[HISS] Si DB with Si_2O backbonding near the HfO₂/Si(001) interface, 0.6 Å into the Si from interface 2, the lower (001) face of Si against HfO2, total charge 0, reaction: among the atoms of Si• + HF, a step that breaks Hf-F and O-Hf and forms Si-F (remark: one path at one site in one model; the reactants have a lower arrangement; not checked against measurements): relative energy of the initial state (zero: separated neutral dangling bond and HF gas molecule) = -0.51 eV